{"compound": "NiS3O9", "space_group": "Cc", "method": "r²SCAN+U", "θCW [K]": -6.7}
{"compound": "tetragonal Ca1 Na2 O12 V4", "space_group": "P4/nbm", "method": "r²SCAN", "3d orbital population per V atom (occupied states)": 2.9, "occupied V 3d band centre relative to the VBM [eV]": -3.10, "2p orbital population per O atom (occupied states)": 4.8, "occupied O 2p band centre relative to the VBM [eV]": -2.07}
{"compound": "NaYCoCl6", "space_group": "P-31c", "method": "r²SCAN+U+rVV10", "Co–Cl nearest-neighbor distance [Å]": 2.46, "Y–Cl nearest-neighbor distance [Å]": 2.63, "Na–Cl nearest-neighbor distance [Å]": 2.79}
{"compound": "tetragonal C1 In1 Ru1 Sc2", "space_group": "P4/mmm", "method": "r²SCAN", "elastic shear modulus [GPa]": 75.4, "elastic modulus [GPa]": 191, "Poisson ratio (ν)": 0.27, "density [g/cm3]": 6.35, "B [GPa]": 131, "universal anisotropy factor AU": 0.72}
{"compound": "tetragonal Ag1 Cl6 K4", "space_group": "P4/mnc", "method": "r²SCAN+rVV10", "mh* (ab plane) [m₀]": 27, "c-axis hole mass mh,c [m₀]": 0.86}
{"compound": "rhombohedral Ag1 K3 Se2", "space_group": "R-3c", "method": "r²SCAN+rVV10", "electron eff. mass (ab plane) [m₀]": 0.54, "electron effective mass along [001] [m₀]": 0.23}
{"compound": "SrAgTeBr", "space_group": "R-3m", "method": "r²SCAN+rVV10", "enthalpy of formation [eV atom⁻¹]": -1.41}
{"compound": "post-spinel NaMn2O4", "method": "r²SCAN+U", "Mn–O nearest-neighbor distance [Å]": 1.88, "Na–O nearest-neighbor distance [Å]": 2.34}